DFT results

r²SCAN+rVV10 gives rhombohedral C9H27Ge4 [R-3] a ΔE(VB1–VB2) of 0.00 eV.

r2SCAN predicts that orthorhombic Li2PtS2 [Immm] has a ΔE(VB1–VB2) of 1.66 eV.

r2SCAN predicts that Ca4Ti3O10 [Pbca] has a ΔE(VB1–VB2) of 0.00 eV.

r2SCAN predicts that orthorhombic La2HfVN5 [Cmc21] has a ΔE(VB1–VB2) of 0.24 eV.